Simulation summary

When BaB2C2 (space group I4/mcm) (start: HSE06) is calculated with G₀W₀@HSE06, the least direct gap by G0W0 from HSE06 is 1.19 eV and the excess of the least direct gap over the band gap by G0W0 from HSE06 is 0.51 eV.